DFT results

Within SG4, cubic Nb<sub>6</sub>TlIn (Pm-3, cubic) (1 + 1 superlattice) is found to have a formation energy of 0.05 eV/atom.